Simulation summary

With PBE, we obtain for Sr₂InTaO₆ [I4/m, No. 87] a ρ of 6.82 g/cm³ and a crystal binding energy relative to isolated atoms of 5.90 eV atom⁻¹. With r2SCAN, we obtain for NaLiSi₃O₇ [C222₁, No. 20] a volume per atom of 12.5 Å3/atom.